| formula | case | functional | remark | result |
|---|---|---|---|---|
| the gas-phase dissociation InMe(PH3) → In(PH3) + CH3 | - | B2GP-PLYP-D3(BJ)//ωB97X-D3(BJ) | not checked against measurements | bond dissociation energy at 0 K 2.21 eV |
| peroxide defect formed by hole self-trapping (charge state +2) in amorphous In-Ga-Zn-O (In:Ga:Zn = 3:1:1) | on atoms within a few Å of an O site at the top of the valence band, originally bonded to Zn at 1.98 Å, Ga at 2.01 Å, In at 2.14 Å, In at 2.27 Å | DD-PBE0 | a learned potential made the glass; not checked against measurements, and a related check on crystals missed; a single hole may be bound too weakly; one site in one model | effective correlation energy U -0.93 eV |
| 2H-aluminum nitride | point defect B_Al, charge +1, spin 1/2, about Cs symmetry, nucleus: N with 4 Al at 1.88 to 1.91 Å, 2.91 Å from the atom with the most spin, mean of 2 alike | r2SCAN on HSE06 geometries | in a test radical the isotropic part was over 25% off the all-electron value | isotropic ¹⁴N hyperfine coupling a 4.35 MHz; axial ¹⁴N hyperfine coupling b (A∥ = a + 2b) 2.56 MHz |
| CCHCHCHC on Ru(0001) with 9.8 preadsorbed O atoms per nm² | slab cell with a surface area of 1.02 nm² | r2SCAN+rVV10//rev-vdW-DF2 | the same calculation in rev-vdW-DF2 missed its lab check on clean surfaces | formation energy (against CH4(g) and H2(g)) 6.10 eV; change in adsorption energy from the clean surface (positive if weaker) 1.83 eV |
| solid Ti(C7H9N)Br4 (C7H9N has SMILES Cc1cccc(C)n1) | crystal of discrete molecules, C2, 2 f.u. per primitive cell | PBE0-D4//rev-vdW-DF2 | the same calculation in rev-vdW-DF2 missed its lab check on differences between like compounds; melting and decomposition are ignored; this method overstates metal-organics' vapor pressures, on average over tenfold | log10 of the vapor pressure in Pa (25 °C) -3.6; log10 of the vapor pressure in Pa (125 °C) 1.3; log10 of the vapor pressure in Pa (175 °C) 2.9; log10 of the vapor pressure in Pa (225 °C) 4.2; sublimation temperature at a vapor pressure of 1 Torr 422 K |
| OH-covered Cu2O(100) (5.6 bridging OH per nm²), a model for native Cu oxide | reaction C4H10O3P* + H2 → BuPO3H2 + H* at a full inhibitor layer of butylphosphonic acid (bound by BuPO3H2 + OH* → PC4H10O3* + H2O; 5.6 per nm²), in-plane cell area 1.43 nm² | optB88-vdW//r2SCAN+rVV10 | r2SCAN+rVV10 missed its lab check on layers' densities and losses; a higher saddle may lie on the way; a lower path may exist | transition-state energy (relative to the separated reactants) 1.57 eV; largest barrier from a minimum on the path itself 0.69 eV |
| the second intermediate in the aqueous cleavage of the Si-O bond of Si(OSiH3)3-OSiH3 (a cluster model of SiO2) by HF with H3O⁺ | 3 further explicit waters, etchant at 1 mol/L, its parts already together, associative path; at this point: adduct | ωB97M-V/SMD//B3LYP-D4 | - | Si-O Wiberg bond order (bond to the leaving group) 0.33; intrinsic atomic orbital charge on the central Si 1.92 e; intrinsic atomic orbital charge on the leaving O -0.83 e; Si-F Wiberg bond order (new bond) 0.52 |
| interstitial C at the interfaces of SiO2 with both polar surfaces of 4H-SiC | 4.2 Å into the 4H-SiC from interface 1, the Si face, (0001), of 4H-SiC against SiO2, bonded to 1 C + 2 Si at charge +2, bonded to 1 C + 3 Si at charge -2 | HISS | one site in one model; one charge is only metastable; its depth differs with its charge; the same calculation in HSE06 missed its lab check | transition level above valence band of 4H-SiC (-1/-2) 3.73 eV |